Task: estimate the PBEsol on HSE06 geometries result for the point defect Cu_Zn in ZnO (charge +1, spin 1, about C1 symmetry, nucleus: Zn with 4 O at 1.95 to 2.04 Å, 3.21 Å from the atom with the most spin, mean of 3 alike).
Answer: ⁶⁷Zn quadrupolar coupling constant C_Q 9.44 MHz and Voronoi spin population of the atom 0.009 electrons

Q: What does r²SCAN give for the H_i-Hf_Al associate in sapphire (Al2O3) (charge -1, C1 but nearly C3 symmetry, atom: the defect's H, with 1 Al, 1 Hf and 2 O as neighbours)?
A: The largest eigenvalue of the on-site force-constant matrix (all other atoms held fixed) is 20.5 eV/Å², the on-site force constant along the intermediate principal axis (all other atoms fixed) is 5.10 eV/Å², the self-force constant along the softest principal axis with the rest of the lattice frozen is 4.90 eV/Å² and the harmonic zero-point energy difference (H minus D) is 84 meV.